First-principles data

ZrN [Fm$\bar{3}$m, cubic], dissolved W, chemical potentials bounded by the elemental phases or spontaneous vacancy formation, competing compounds not considered
functional: PBEsol on r2SCAN geometries
remark: not checked against measurements
equilibrium activation energy of diffusion as an interstitial, from its most stable site (Zr-rich): 8.98 eV
equilibrium activation energy of diffusion as an interstitial, from its most stable site (N-rich): 11.95 eV

a-Ga$_2$O$_3$, O atom (bonded to 3 Ga; 3.70 Å from the defect) at an O vacancy holding one H (charge -1; as H on metal; the missing O was bonded to 4 Ga; nearest metals Ga at 1.2 Å, Ga at 1.5 Å, Ga at 3.2 Å, Ga at 3.4 Å and Ga at 3.4 Å)
functional: r2SCAN
remark: not checked against measurements; a learned potential made the glass; metals trap two of the electrons, and in HSE06 such forms are almost never as stable as charge +1; without the cell's charged background, about 0.2 eV higher per unit of positive charge; with the core hole its sign may differ
initial-state O 1s binding-energy shift (relative to its element's mean in the defect-free film): -0.42 eV
initial-state O 1s binding-energy shift (relative to the same atom without the defect): 0.04 eV

substitutional nitrogen impurity (N_O) in low-density (4.75 g cm⁻³) amorphous InGaZnO$_4$, O site with Ga–O = 1.86 Å and Zn–O = 1.96, 2.00, 2.07 Å before defect formation, E$_F$ = E$_{CBM}$, chemical potentials from ½N$_2$ and ½O$_2$
functional: DD-PBE0
remark: a learned potential made the glass; not checked against measurements, and a related check on crystals missed; one site in one model
formation energy (charge +1): 7.27 eV
formation energy (charge -1): 3.42 eV

diamond cubic Si, complex formed by C at an interstitial site and substitutional B, charge +1, atom: Si with 1 C at 2.05 Å, 3 Si at 2.35 to 2.40 Å and 1 B at 2.65 Å, 2.0 Å from the defect
functional: r2SCAN ΔSCF
remark: such values missed their lab check; one k-point can split like atoms by about 0.3 eV; the frozen core may make Si's shifts 10 to 20% too large
core-level Si 2p binding-energy shift (relative to the perfect crystal): 1.12 eV
initial-state part of the Si 2p shift (relative to the perfect crystal): 1.11 eV
final-state (screening) part of the Si 2p shift (relative to the perfect crystal): 0.01 eV

NiSi [Pnma], Pt-Pt pair (Pt on Ni's site), MnP type structure, 96-site supercell, 3.88 Å apart, on lattice sites 3.85 Å apart, sharing 2 host neighbours
functional: PBEsol on rescaled r2SCAN geometries
remark: not checked against measurements
binding energy (positive if they attract): -0.018 eV

bare TiN(100), reaction [C6H6N]* + MoCl5 → Cl* + [C6H6N]MoCl4 at a full inhibitor layer of aniline (bound by aniline → C6H6N* + ½ H2; 4.5 per nm²), 1.78 nm² cell
functional: r2SCAN+rVV10
remark: other bonds change too
reacting Mo-N distance at the transition state: 2.58 Å
reacting Cl-Ti distance at the transition state: 2.37 Å
reacting Mo-Cl distance at the transition state: 2.49 Å

wurtzite GaN with Yb on 33.3% of the cation sites, stress-free, one quasi-random Ga32Yb16N48 cell
functional: HSE06 on r2SCAN+rVV10 geometries
remark: this method missed its lab check; 4f levels left out
calculated band gap (counting any defect levels): 3.2 eV

aqueous cleavage of the Si-C bond of Si(OH)3-C2H5 (a cluster model of a low-k film, as made or after a plasma) by HF, 3 extra explicit H2O, [etchant] = 1 M, associative pathway
functional: r2SCAN-D4/SMD//B3LYP-D4
remark: this method missed its lab check
Gibbs energy of the reactant complex relative to the separated reactants (25 °C): 16.3 kJ/mol
Gibbs energy of the first transition state relative to the separated reactants (Si-F forms and H transfer, 25 °C): 68.3 kJ/mol
Gibbs energy of the intermediate relative to the separated reactants (adduct, 25 °C): 58.1 kJ/mol
Gibbs energy of the second transition state relative to the separated reactants (Si-C breaks and H transfer, 25 °C): 146.9 kJ/mol
Gibbs energy of the product complex relative to the separated reactants (25 °C): -103.3 kJ/mol

RhTaP [Pnma, orthorhombic], r2SCAN-relaxed structure, b < a < c
functional: r2SCAN + Boltzmann transport with a constant mean free path
remark: not checked against measurements
transverse orbital magnetoresistance Δρ/ρ (averaged over three axes, with field times mean free path at 100 T nm): 2.2 %
transverse orbital magnetoresistance Δρ/ρ (averaged over three axes, with field times mean free path at 1000 T nm): 57 %
longitudinal orbital magnetoresistance Δρ/ρ (averaged over three axes, with field times mean free path at 100 T nm): 1.7 %
longitudinal orbital magnetoresistance Δρ/ρ (averaged over three axes, with field times mean free path at 1000 T nm): 37 %

α-Al$_2$O$_3$ [R$\bar{3}$c, rhombohedral], oxygen–aluminum divacancy, most stable configuration of each charge state
functional: HSE06
remark: not checked against measurements
relaxation volume (charge 0): 4.1 Å³

low-cristobalite SiO$_2$ (101) facet terminated by single silanols at 4.9/nm², C atom (in C2H5Al; bonded to 3 H and Al) of the adsorbed product of the step O-AlMe2* + H → O-AlMe(CH2)* + H2 (earlier: AlMe3 monomer binds at O-H and loses Me as CH4), adsorption density 0.61 nm⁻²
functional: r2SCAN on r2SCAN+rVV10 geometries
remark: the product may have lower forms
Bader charge of C (ground state): -0.71 e
Bader charge of C (with the core hole, counting its charge): -1.34 e
adsorbate's gain of Bader electrons with the core hole (which overstates the charge transfer): 0.09

gaseous GaF2(OH), name: difluoro(hydroxo)gallium
functional: binary-encounter-Bethe (BEB) theory on Hartree-Fock orbitals with an ωB97M-V threshold
remark: not checked against measurements
total electron-impact ionization cross section at 200 eV: 5.62 Å²
total electron-impact ionization cross section at 500 eV: 3.86 Å²
total electron-impact ionization cross section at 1000 eV: 2.53 Å²

GaAl7N8 [Cm], Mg on Ga's site, an ordered alloy
functional: r2SCAN
unpaired electrons (charge 0): 1
unpaired electrons (charge -1): 0.0

Pt$_3$NaB [P6/mmm, hexagonal], DFT-r2SCAN optimised crystal structure
functional: PBEsol + Boltzmann transport with a constant mean free path
remark: the same calculation in r2SCAN missed its lab check
apparent carrier density from the size of the mean Hall coefficient at 295 K: 11.5 ×10²² cm⁻³
Hall mobility at 295 K per nm of mean free path: 0.419 cm²/(V s)

CoSi [P2$_1$3, cubic], free-standing 1.21 nm diameter [100] nanowire, 48 atoms per unit cell, composition Co$_{24}$Si$_{24}$
functional: RPBE on rescaled r2SCAN geometries
remark: functionals differ widely on its moments
density of states at the Fermi level: 0.550 states/(eV atom)

α-GaN, complex formed by a Ga vacancy and Al at the Ga position, charge -1, spin 1, about C1 symmetry, nucleus: Al with 4 N at 1.80 to 1.92 Å, part of the defect, 3.87 Å from the atom with the most spin
functional: HSE06
quadrupole coupling eQVzz/h of ²⁷Al: -8.49 MHz
field-gradient asymmetry η: 0.19
net spin on the atom (in its Voronoi cell): -0.002 electrons
net p spin on the atom (in its PAW sphere): -0.001 electrons

cyclo[CH2CH2CH2CHCH] adsorbed on Rh(211)
functional: detailed balance with unit sticking on optB88-vdW//rev-vdW-DF2
remark: the same calculation in rev-vdW-DF2 missed its lab check on binding energies
log10 of the desorption rate constant in s⁻¹ (200 °C): -2.1
log10 of the desorption rate constant in s⁻¹ (300 °C): 1.3
log10 of the desorption rate constant in s⁻¹ (400 °C): 3.6

wurtzite Ga0.75Sc0.25N with B on 2.08% of the cation sites, stress-free, one quasi-random Ga35Sc12BN48 cell, uniform polarization reversal through the layered hexagonal structure
functional: r2SCAN+rVV10
volume per cation site (at the transition state): 22.97 Å³
c/a ratio (at the transition state): 1.361
calculated band gap (at the transition state): 2.1 eV

gaseous HOCH2CH2OH, name: ethylene glycol
functional: binary-encounter-Bethe (BEB) theory on Hartree-Fock orbitals with an ωB97M-V threshold
remark: not checked against measurements
electron-impact ionization rate coefficient (Maxwellian electrons, kT = 2 eV): 9.6e-17 m³/s
electron-impact ionization rate coefficient (Maxwellian electrons, kT = 3 eV): 9.5e-16 m³/s
electron-impact ionization rate coefficient (Maxwellian electrons, kT = 5 eV): 7.5e-15 m³/s
electron-impact ionization rate coefficient (Maxwellian electrons, kT = 10 eV): 4.7e-14 m³/s

surface decomposition of SiClF* to SiF* + Cl* on the Si termination of TiSi$_2$(111) in the C54 phase
functional: harmonic transition-state theory on rev-vdW-DF2
remark: this method missed its lab check on barriers; the saddle has no imaginary mode on a rigid slab; the surface itself rearranges
log10 of the forward rate constant in s⁻¹ (200 °C): 6.8
log10 of the forward rate constant in s⁻¹ (300 °C): 7.7
log10 of the forward rate constant in s⁻¹ (400 °C): 8.4
log10 of the backward rate constant in s⁻¹ (300 °C, per site at unit coverages): 10.2

non-crystalline In-Ga oxide of metal composition In:Ga = 3:1, In atom (with a share of the trapped electrons; neighbours O at 2.11, 2.15 and 2.17 Å; nearest metal In at 2.71 Å; 2.01 Å from the defect) at an O vacancy holding one H (charge -1; as H on metal; the missing O was bonded to 2 In and 1 Ga; nearest metals In at 2.0 Å, In at 2.0 Å, In at 3.4 Å, In at 3.4 Å and In at 3.5 Å)
functional: LAK on r2SCAN geometries
remark: such values missed their lab check, which had only other elements; a learned potential made the glass; metals trap two of the electrons, and in HSE06 such forms are almost never as stable as charge +1
quadrupole coupling C_Q of ¹¹⁵In: -478 MHz
field-gradient asymmetry η: 0.06

amorphous Ta2O5 with 4.7 OH per nm², reaction O-H* + Ru(EtCp)(dmpd) → O-Ru(dmpd)* + EtCpH (Ru(EtCp)(dmpd) = (2,4-dimethylpentadienyl)(ethylcyclopentadienyl)ruthenium), 1.27 nm² cell, gas at 10 Pa
functional: transition-state theory on optB88-vdW//r2SCAN+rVV10
remark: r2SCAN+rVV10 missed its lab check on sticking probabilities; one patch of a glass that a learned potential made; the saddle may be that of another motion; the slab has a lower form; with estimated vibrations
log10 of the rate constant of the reaction from the adsorbed state in s⁻¹ (250 °C): 1.8

an intermediate of the gas-phase silylation Ru(EtCp)2 + SiH4 → Ru(EtCp)(SiH3) + EtCpH, singlet, whose only reacting bonds are the old Ru-C and the new Ru-Si; EtCpH: 1-ethylcyclopentadiene
functional: r2SCAN-D4//ωB97X-D3(BJ)
remark: not checked against measurements
enthalpy at 298 K relative to the separated reactants: 83.5 kJ/mol

Si2ON2 [Cmc21], C on N's site
functional: HSE06
remark: not checked against measurements
zero phonon line (electron capture at charge 0): 3.92 eV
relaxation energy (electron capture at charge 0): 1.03 eV
mean phonon energy (electron capture at charge 0): 99 meV
lower bound on the Huang Rhys factor (electron capture at charge 0): 10.4
classical barrier to nonradiative capture (electron capture at charge 0): 2.02 eV
emission peak if radiative (electron capture at charge 0): 2.89 eV

gaseous WCp2H2, name: bis(cyclopentadienyl)dihydridotungsten
functional: binary-encounter-Bethe (BEB) theory on Hartree-Fock orbitals with an ωB97M-V threshold
remark: not checked against measurements; Hartree-Fock's electronic state may differ from DFT's
electron-impact ionization rate coefficient (Maxwellian electrons, kT = 2 eV): 2.2e-15 m³/s
electron-impact ionization rate coefficient (Maxwellian electrons, kT = 3 eV): 1.1e-14 m³/s
electron-impact ionization rate coefficient (Maxwellian electrons, kT = 5 eV): 5.3e-14 m³/s
electron-impact ionization rate coefficient (Maxwellian electrons, kT = 10 eV): 2.3e-13 m³/s

Zn at the Σ17 (530)[001] STGB in bcc Mo, Mo-site substitution, d = 0.5 Å from the GB plane, GB area per solute 0.87 nm²
functional: r2SCAN
remark: this method missed its lab check
segregation energy from a substitutional site in bulk Mo (negative if bound): -0.55 eV

GaMe3 adsorbed on hydroxylated anatase TiO2(001), with 4.7 terminal OH per nm², not dissociated, surface concentration 0.78E14 cm-2
functional: RPA+rSE@PBEsol//r2SCAN+rVV10
remark: not checked against measurements; the real surface's reconstruction is left out
adsorption energy (negative if bound): -0.95 eV

a-HfO$_2$ with an OH site density of 6.7 sites/nm², reaction O-[C3H9Si]* + Hf(MeCp)2Me2 → O-Hf(MeCp)2Me* + [C3H9Si]Me (Hf(MeCp)2Me2 = dimethylbis(methylcyclopentadienyl)hafnium) at a full inhibitor layer of (dimethylamino)trimethylsilane (bound by SiMe3(NMe2) + H* → SiC3H9* + C2H7N; 2.5 per nm²), less one molecule per cell,, 1.19 nm² surface unit cell
functional: HSE06-D3(BJ)//r2SCAN+rVV10
remark: not checked against measurements; one patch of a glass that a learned potential made
reaction energy (from the separated reactants to the adsorbed products): -0.08 eV
reaction energy (from the separated reactants to the separated products): -1.16 eV

SiO$_2$ on a 4H-SiC(11$\bar{2}$0) substrate, interstitial C (charge 0; 4.7 Å into the amorphous SiO2 from the interface; nearest its centre are C at 0.0 Å, O at 1.2 Å and Si at 1.9 Å) in a stack
functional: PBEsol on HSE06 geometries
remark: atoms' shifts narrowly missed their lab check; one small model of the interface
initial-state O 1s binding-energy shift caused by the defect (mean over 3 atoms 2.9 Å from the defect's centre, the higher in value of 2 sorts there): 0.15 eV
initial-state O 1s binding-energy shift caused by the defect (mean over 2 atoms 3.0 Å from the defect's centre): 0.17 eV
initial-state Si 2p binding-energy shift caused by the defect (mean over 2 atoms 3.3 Å from the defect's centre): 0.04 eV
initial-state Si 2p binding-energy shift caused by the defect (one atom 3.6 Å from the defect's centre): 0.10 eV
initial-state O 1s binding-energy shift caused by the defect (one atom 4.1 Å from the defect's centre): -0.12 eV
initial-state Si 2p binding-energy shift caused by the defect (one atom 4.1 Å from the defect's centre): 0.04 eV

vacancy-compensated Mg-doped Pca2₁ ZrO$_2$, Mg on 3.12% of cation sites and vacancies on 1.56% of O sites, Zr$_{31}$MgO$_{63}$ SQS (one configuration), (111) film, in-plane strain -2% biaxial, single domain, long axis labelled 1, polarization axis labelled 3 with its sense taken from the fluorite parent
functional: r2SCAN+rVV10
remark: not checked against measurements
piezoelectric constant e33: -2.06 C/m²
piezoelectric constant e31: -1.15 C/m²
piezoelectric constant e32: -2.00 C/m²
piezoelectric constant e15: -0.18 C/m²
piezoelectric constant e24: 0.73 C/m²

pristine ruthenium (0001) substrate, N atom (bonded to N, and to Ru of the surface) of intact adsorbed N2, adsorption density 0.99 nm⁻²
functional: r2SCAN+rVV10
bond length N-N: 1.11 Å
bond length N-Ru (to the surface): 1.97 Å
height above the adsorbate-free surface's top heavy atom: 2.1 Å

Pca21-phase ZrO$_2$ doped with 3.12% Al and 3.12% Gd (cation-site basis) and containing 1.56% compensating O vacancies (O-site basis), fully relaxed Zr$_{30}$AlGdO$_{63}$ supercell, one special quasi-random structure
functional: r2SCAN+rVV10
mean Bader charge of Al: 2.57 e
mean Bader charge of Zr: 2.69 e
mean Bader charge of Gd: 2.21 e
mean Bader charge of O: -1.36 e